layered hexagonal (held flat) AlN, clamped to the wurtzite phase's (0001) plane at -3% biaxial strain by r2SCAN+rVV10 (remark: the same calculation in HSE06 missed its lab check) → calculated band gap 4.5 eV